Calculated properties

| Compound | Space group | Theory | Result |
|---|---|---|---|
| Tl4PoCl2 | #122 | r2SCAN+rVV10 | electrons per atom (filled shells, Tl 6s) 1.8; band centre from the valence band top (filled shells, Tl 6s) -4.93 eV; electrons per atom (filled shells, Tl 6p) 1.0; electrons per atom (filled shells, Po 6p) 4.3; band centre from the valence band top (filled shells, Po 6p) -1.47 eV; electrons per atom (filled shells, Cl 3p) 5.4 |
| gallium sesquisulfide (Ga2S3) | #109 | r2SCAN+rVV10 | electrons per atom (filled shells, Ga 4s) 1.0; band centre from the valence band top (filled shells, Ga 4s) -7.18 eV; electrons per atom (filled shells, Ga 4p) 1.7; electrons per atom (filled shells, S 3p) 4.5; band centre from the valence band top (filled shells, S 3p) -2.33 eV |
| trimanganese tetroxide (Mn3O4) | #12 | r2SCAN+U | electrons per atom (filled shells, Mn 3d) 5.0; band centre from the valence band top (filled shells, Mn 3d) -3.64 eV; electrons per atom (filled shells, O 2p) 5.1; band centre from the valence band top (filled shells, O 2p) -4.17 eV |
| La2MgNi | #123 | r²SCAN | electrons per atom (filled shells, La 5d) 2.5; band centre from the Fermi level (filled shells, La 5d) -1.74 eV; electrons per atom (filled shells, La 4f) 0.2; band centre from the Fermi level (filled shells, La 4f) -1.25 eV; electrons per atom (filled shells, Ni 3d) 8.8; band centre from the Fermi level (filled shells, Ni 3d) -1.75 eV |
| HfCuIn2 | P4/mmm | r²SCAN | electrons per atom (filled shells, In 5p) 2.3; band centre from the Fermi level (filled shells, In 5p) -3.45 eV |
| Ba3Ga2Si2 | #71 | r²SCAN | electrons per atom (filled shells, Si 3p) 3.6; band centre from the Fermi level (filled shells, Si 3p) -1.80 eV |
| Th6CoTl2 | #189 | r²SCAN | electrons per atom (filled shells, Th 6d) 2.9; band centre from the Fermi level (filled shells, Th 6d) -1.62 eV; electrons per atom (filled shells, Th 5f) 0.4; band centre from the Fermi level (filled shells, Th 5f) -1.04 eV; electrons per atom (filled shells, Co 3d) 7.8; band centre from the Fermi level (filled shells, Co 3d) -1.88 eV |
| IrAg2Ga8 | #12 | r²SCAN | electrons per atom (filled shells, Ga 4p) 2.0; band centre from the Fermi level (filled shells, Ga 4p) -4.13 eV |
| Li2PbSiSe2S2 | #5 | r²SCAN | electrons per atom (filled shells, Pb 6s) 1.9; band centre from the valence band top (filled shells, Pb 6s) -7.23 eV; electrons per atom (filled shells, Pb 6p) 1.5; electrons per atom (filled shells, Si 3p) 2.2; electrons per atom (filled shells, Se 4p) 4.8; band centre from the valence band top (filled shells, Se 4p) -1.91 eV |
| La7Ru2Ga2 | Imm2 | r²SCAN | electrons per atom (filled shells, La 5d) 2.1; band centre from the Fermi level (filled shells, La 5d) -1.59 eV; electrons per atom (filled shells, La 4f) 0.2; band centre from the Fermi level (filled shells, La 4f) -1.34 eV; electrons per atom (filled shells, Ru 4d) 7.4; band centre from the Fermi level (filled shells, Ru 4d) -1.97 eV |
| Zr8Ga4CN3 | #164 | r²SCAN | electrons per atom (filled shells, C 2p) 3.2; band centre from the Fermi level (filled shells, C 2p) -3.18 eV; electrons per atom (filled shells, N 2p) 4.0; band centre from the Fermi level (filled shells, N 2p) -5.33 eV |
| La4PtO7 | #12 | r²SCAN | electrons per atom (filled shells, O 2p) 4.8; band centre from the valence band top (filled shells, O 2p) -2.72 eV |
| Tl3WBr6 | #14 | r2SCAN+U+rVV10 | electrons per atom (filled shells, Tl 6s) 1.9; band centre from the valence band top (filled shells, Tl 6s) -3.89 eV; electrons per atom (filled shells, Tl 6p) 0.8; electrons per atom (filled shells, W 5d) 4.5; band centre from the valence band top (filled shells, W 5d) -2.59 eV; electrons per atom (filled shells, Br 4p) 5.4 |
| Ti2Si2AsSe | #99 | r²SCAN | electrons per atom (filled shells, Ti 3d) 3.0; band centre from the Fermi level (filled shells, Ti 3d) -2.17 eV; electrons per atom (filled shells, Si 3p) 2.9; electrons per atom (filled shells, As 4s) 1.7; band centre from the Fermi level (filled shells, As 4s) -10.80 eV; electrons per atom (filled shells, As 4p) 3.6 |
| Au2Te3Se | P-1 | r2SCAN+rVV10 | electrons per atom (filled shells, Se 4p) 4.4; band centre from the Fermi level (filled shells, Se 4p) -3.75 eV |
| HfPdZn2 | #216 | r²SCAN | electrons per atom (filled shells, Hf 5d) 3.7; band centre from the Fermi level (filled shells, Hf 5d) -2.33 eV; electrons per atom (filled shells, Pd 4d) 9.3; band centre from the Fermi level (filled shells, Pd 4d) -3.63 eV; electrons per atom (filled shells, Zn 3d) 9.9; band centre from the Fermi level (filled shells, Zn 3d) -7.44 eV |
| V2Sb | #139 | r²SCAN | electrons per atom (filled shells, V 3d) 3.9; band centre from the Fermi level (filled shells, V 3d) -1.53 eV; electrons per atom (filled shells, Sb 5s) 1.6; band centre from the Fermi level (filled shells, Sb 5s) -9.96 eV; electrons per atom (filled shells, Sb 5p) 3.9; band centre from the Fermi level (filled shells, Sb 5p) -3.34 eV |
| Ti3Fe2Ga | #123 | r²SCAN | electrons per atom (filled shells, Ti 3d) 2.9; band centre from the Fermi level (filled shells, Ti 3d) -2.02 eV; electrons per atom (filled shells, Fe 3d) 6.9; band centre from the Fermi level (filled shells, Fe 3d) -2.10 eV; electrons per atom (filled shells, Ga 4s) 1.2; band centre from the Fermi level (filled shells, Ga 4s) -7.10 eV |
| Ce4NpS10 | I4/m | r²SCAN | electrons per atom (filled shells, Ce 5d) 2.0; electrons per atom (filled shells, Ce 4f) 1.1; band centre from the valence band top (filled shells, Ce 4f) -0.73 eV; electrons per atom (filled shells, Np 6d) 2.2; electrons per atom (filled shells, Np 5f) 4.0; band centre from the valence band top (filled shells, Np 5f) -0.39 eV |
| Gd4RhIn | F-43m | r²SCAN | electrons per atom (filled shells, Gd 5d) 2.1; band centre from the Fermi level (filled shells, Gd 5d) -1.56 eV; electrons per atom (filled shells, Gd 4f) 7.0; band centre from the Fermi level (filled shells, Gd 4f) -5.41 eV; electrons per atom (filled shells, Rh 4d) 8.4; band centre from the Fermi level (filled shells, Rh 4d) -2.64 eV |
| C13H18BrNO2 | #2 | r2SCAN+rVV10 | electrons per atom (filled shells, N 2p) 3.9; band centre from the valence band top (filled shells, N 2p) -6.68 eV; electrons per atom (filled shells, Br 4p) 5.0; band centre from the valence band top (filled shells, Br 4p) -2.23 eV |
| Ac2ScCrO6 | #14 | r2SCAN+U | electrons per atom (filled shells, Ac 5f) 0.4; band centre from the valence band top (filled shells, Ac 5f) -2.89 eV; electrons per atom (filled shells, O 2p) 4.8; band centre from the valence band top (filled shells, O 2p) -2.90 eV |
| MgAu4Ga | #65 | r²SCAN | electrons per atom (filled shells, Au 5d) 9.7; band centre from the Fermi level (filled shells, Au 5d) -4.74 eV; electrons per atom (filled shells, Ga 4s) 1.4; band centre from the Fermi level (filled shells, Ga 4s) -6.67 eV; electrons per atom (filled shells, Ga 4p) 2.6; band centre from the Fermi level (filled shells, Ga 4p) -4.16 eV |
| Y5Ge2Bi | #140 | r²SCAN | electrons per atom (filled shells, Y 4d) 2.0; band centre from the Fermi level (filled shells, Y 4d) -1.85 eV; electrons per atom (filled shells, Ge 4s) 1.4; band centre from the Fermi level (filled shells, Ge 4s) -8.49 eV; electrons per atom (filled shells, Ge 4p) 3.2; band centre from the Fermi level (filled shells, Ge 4p) -2.26 eV |